First-principles data

At the ωB97M-V//ωB97X-D3(BJ) level, gaseous InCl3(PH3) (name: trichloro(phosphine)indium) shows a ΔE for relaxation of the anion from the neutral geometry to a weakly bound fragment complex of -1.55 eV. According to r2SCAN, the B_Si–C_Si complex in low quartz (SiO₂) (charge 0, C1 symmetry, atom: the defect's B, with 3 O as neighbours) has an on-site IFC along the stiffest principal axis (rest of the lattice fixed) of 52.9 eV/Å², a middle eigenvalue of the on-site force-constant matrix with all other atoms held fixed of 49.5 eV/Å² and an on-site IFC (softest axis, other atoms fixed) of 13.4 eV/Å². According to scalar-relativistic CCSD(T), a pair of neutral S and Ir atoms in vacuum (lowest electronic state found, relative to the separate atoms) (remark: not checked against measurements; lacks spin-orbit coupling, which matters here) has an interatomic potential at 1.6 Å of 1.395 eV, an interatomic potential at 1.8 Å of -2.904 eV and an interatomic potential at 2 Å of -4.130 eV. At the HSE06 on r²SCAN geometries level, an H atom (neighbours In at 1.82 Å (which has 4 O), In at 1.96 Å (5 O); nearest O at 2.52 and 2.53 Å) at interstitial H (charge -1; as H on metal; nearest metals In at 1.8 Å, In at 2.0 Å, Ga at 2.7 Å, Zn at 2.7 Å and Zn at 3.0 Å) in amorphous InGaZnO4 (remark: such values missed their lab check, which had only other elements; a learned potential made the glass; usually not the lowest form at this charge; includes a lasting rearrangement of the glass) shows a ²H C_Q of 0.062 MHz and an asymmetry parameter η of the electric field gradient tensor of 0.25. At the r²SCAN with half a core hole level, the O atom (of those within 4 Å) whose 1s level changes most at an O vacancy (charge +2) in amorphous mixed oxide of indium, gallium and zinc in the atomic proportions 1:3:2 (remark: such values missed their lab check; a learned potential made the glass; some sites include a lasting rearrangement of the glass) shows an O K-edge XAS onset energy averaged over 16 sites (at a cross section of 0.25 Mb, broadened by 1 eV, aligned to the experimental ZnO peak) of 532.15 eV, a lowest site-resolved O K-edge NEXAFS onset (16 sites, threshold of 0.25 Mb, spectra broadened by 1 eV and calibrated to the experimental peak of ZnO) of 531.40 eV, a photon energy at which the O K-edge absorption cross-section rises to 0.25 Mb (highest of 16 sites, 1 eV broadening, calibrated on the experimental ZnO peak) of 532.90 eV, a 1σ scatter of the O K-edge XAS onset over 16 sites of 0.44 eV, an O K-edge absorption onset averaged over the 5 sites bonded to 2 Ga and 1 Zn (0.25 Mb threshold, 1 eV broadening, calibrated to the measured ZnO peak) of 532.07 eV and a mean O K-edge absorption onset over the 3 sites bonded to 3 Ga (cross-section threshold 0.25 Mb, 1 eV broadening, calibrated to the measured ZnO peak) of 532.43 eV. At the LAK on r²SCAN geometries level, bulk GaAs (F-43m) in which 3.12% of the arsenic sites are occupied by selenium (impurity density 6.9×10²⁰ cm⁻³) (periodic array of neutral dopants, at the undoped r2SCAN lattice, no spin-orbit coupling) (remark: not checked against measurements) shows an EF − EC (rigid-band approximation, undoped host at the same electron concentration) of 0.593 eV and a N(EF) of the undoped host with rigid bands filled to the same electron concentration of 4.2e+21 per eV per cm³. At the transition-state theory on optB88-vdW//r²SCAN+rVV10 level, the reaction SiHCl3 → SiHCl2* + Cl* on clean p(2×2)-reconstructed Si(100) surface with asymmetric dimers (1.18 nm² cell, gas at 10 Pa) (remark: r2SCAN+rVV10 missed its lab check on sticking probabilities; a lower path may exist) shows a base-10 logarithm of the per-site net rate in s⁻¹ at 150 °C, assuming no competing reactions of 2.7, a base-10 logarithm of the per-site net rate in s⁻¹ at 250 °C, assuming no competing reactions of 2.2, a base-10 logarithm of the per-site net rate in s⁻¹ at 350 °C, assuming no competing reactions of 1.8 and a base-10 logarithm of the per-site net rate in s⁻¹ at 450 °C, assuming no competing reactions of 1.6. According to CCSD(T)//ωB97X-D3(BJ), gaseous SiCl3(O2CH) (name: trichloro(formato)silane) (remark: not checked against measurements) has an ionization energy without geometry relaxation of 11.59 eV, an adiabatic ionization potential of 10.79 eV, an electron affinity (adiabatic) of 0.66 eV and a vertical detachment energy of the anion of 3.06 eV.